HSE06 hybrid DFT gives CuBe2GaTe4 (I-4) a total magnetic moment per atom of 0.00 μ_B/atom.

r2SCAN+rVV10 gives strontium gallium oxide (Sr3Ga2O6) (P2_1) a total magnetic moment per atom of 0.00 μ_B/atom.

r2SCAN+U gives aluminum vanadium oxide (AlVO3) (R-3) (remark: the magnetic order is undecided) a total magnetic moment per atom of 0.00 μ_B/atom.

HSE06+D3 predicts that LiAlTeSe (Cc) has a total magnetic moment per atom of 0.00 μ_B/atom.

r2SCAN+rVV10 predicts that Pb2Sb2Te5 (P-3m1) has a total magnetic moment per atom of 0.00 μ_B/atom.

r2SCAN+rVV10 gives lanthanum gallium selenide (LaGaSe2) (R-3m) a total magnetic moment per atom of 0.00 μ_B/atom.

rev-vdW-DF2 predicts that mercury rhenium oxide (HgRe2O8) (P-3m1) has a total magnetic moment per atom of 0.00 μ_B/atom.

r2SCAN meta-GGA gives ordered In0.875Al0.125P (F-43m) a total magnetic moment per atom of 0.00 μ_B/atom.

r2SCAN+rVV10 gives magnesium zirconium trioxide (R-3) a total magnetic moment per atom of 0.00 μ_B/atom.

r2SCAN meta-GGA predicts that La2Zn7Ga (P4mm) has a total magnetic moment per atom of 0.00 μ_B/atom.

r2SCAN meta-GGA predicts that AgNbO3 (Cmcm) has a total magnetic moment per atom of 0.00 μ_B/atom.

r2SCANh predicts that half-Heusler hafnium nickel stannide (F-43m) has a total magnetic moment per atom of 0.00 μ_B/atom.

r2SCAN meta-GGA gives rubidium nickel arsenide (Rb2NiAs2) (Cmcm) a total magnetic moment per atom of 0.00 μ_B/atom.

r2SCAN+U gives copper iron oxide (Cu2FeO4) (Imma) a total magnetic moment per atom of 0.00 μ_B/atom.

r2SCAN+U predicts that PbMg14FeSi8O32 (P-1) (remark: the magnetic order is undecided) has a total magnetic moment per atom of 0.07 μ_B/atom.

r2SCAN meta-GGA gives Hf4Ru5In (R-3m) a total magnetic moment per atom of 0.00 μ_B/atom.